DFT results

Q: What does DD-r²SCANH with spin-orbit coupling give for sulvanite Cu3NbSe4 [P-43m]?
A: The excess of the least direct gap over the band gap by DD-r2SCANH is 0.54 eV.

Q: What does DD-r²SCANH with spin-orbit coupling give for Cs2SnICl3 [Cmc21]?
A: The excess of the least direct gap over the band gap by DD-r2SCANH is 0.05 eV.

Task: estimate the DD-r²SCANH with spin-orbit coupling result for yttrium phosphate (YPO4) [I41/a].
Answer: excess of the least direct gap over the band gap by DD-r2SCANH 0.05 eV

Task: estimate the DD-r²SCANH with spin-orbit coupling result for sodium tantalate (NaTaO3) [R3c].
Answer: excess of the least direct gap over the band gap by DD-r2SCANH 0.00 eV

Task: estimate the DD-r²SCANH with spin-orbit coupling result for KNaNb2O6 [R3].
Answer: excess of the least direct gap over the band gap by DD-r2SCANH 0.00 eV

Task: estimate the DD-r²SCANH with spin-orbit coupling result for Na2MgSnTe4 [I-4].
Answer: excess of the least direct gap over the band gap by DD-r2SCANH 0.27 eV

Task: estimate the DD-r²SCANH with spin-orbit coupling result for rubidium pentasulfide (Rb2S5) [C2].
Answer: excess of the least direct gap over the band gap by DD-r2SCANH 0.13 eV

Q: What does DD-r²SCANH with spin-orbit coupling give for Pb2MgTeO6 [R3]?
A: The excess of the least direct gap over the band gap by DD-r2SCANH is 0.00 eV.

Task: estimate the DD-r²SCANH with spin-orbit coupling result for La2ZnSnO6 [R-3].
Answer: excess of the least direct gap over the band gap by DD-r2SCANH 0.00 eV

Task: estimate the DD-r²SCANH with spin-orbit coupling result for CsAs2F7 [C2].
Answer: excess of the least direct gap over the band gap by DD-r2SCANH 0.02 eV

Q: What does DD-r²SCANH with spin-orbit coupling give for BaGeTeO6 [P312]?
A: The excess of the least direct gap over the band gap by DD-r2SCANH is 0.15 eV.

Task: estimate the DD-r²SCANH with spin-orbit coupling result for gamma-copper(I) bromide [F-43m].
Answer: excess of the least direct gap over the band gap by DD-r2SCANH 0.00 eV

Q: What does DD-r²SCANH with spin-orbit coupling give for strontium zinc niobate (Sr3ZnNb2O9) [P-3m1]?
A: The excess of the least direct gap over the band gap by DD-r2SCANH is 0.30 eV.

Q: What does DD-r²SCANH with spin-orbit coupling give for copper(I) vanadate (Cu3VO4) [I-42m]?
A: The excess of the least direct gap over the band gap by DD-r2SCANH is 0.16 eV.

Q: What does DD-r²SCANH give for titanium nitride fluoride (TiNF) [Pbcm]?
A: The excess of the least direct gap over the band gap by DD-r2SCANH is 0.27 eV.

Q: What does DD-r²SCANH with spin-orbit coupling give for CsHg2ScCl6 [C2/m]?
A: The excess of the least direct gap over the band gap by DD-r2SCANH is 0.21 eV.

Q: What does DD-r²SCANH with spin-orbit coupling give for tin tungstate (SnWO4) [Cc]?
A: The excess of the least direct gap over the band gap by DD-r2SCANH is 0.07 eV.

Q: What does DD-r²SCANH with spin-orbit coupling give for potassium tribromide (KBr3) [Pbca]?
A: The excess of the least direct gap over the band gap by DD-r2SCANH is 0.07 eV.

Q: What does DD-r²SCANH with spin-orbit coupling give for BaPbW2O8 [I-4m2]?
A: The excess of the least direct gap over the band gap by DD-r2SCANH is 0.10 eV.

Task: estimate the DD-r²SCANH with spin-orbit coupling result for CsSb2F7 [C2].
Answer: excess of the least direct gap over the band gap by DD-r2SCANH 0.02 eV

Task: estimate the DD-r²SCANH result for Ca2TiO4 [Pbca].
Answer: excess of the least direct gap over the band gap by DD-r2SCANH 0.02 eV

Q: What does DD-r²SCANH with spin-orbit coupling give for magnesium telluromolybdate (MgMoTeO6) [P21212]?
A: The excess of the least direct gap over the band gap by DD-r2SCANH is 0.10 eV.

Q: What does DD-r²SCANH with spin-orbit coupling give for Li2Sn2O5 [C2/m]?
A: The excess of the least direct gap over the band gap by DD-r2SCANH is 0.00 eV.

Task: estimate the DD-r²SCANH with spin-orbit coupling result for Ac2ThO4Te [P4/mmm].
Answer: excess of the least direct gap over the band gap by DD-r2SCANH 0.04 eV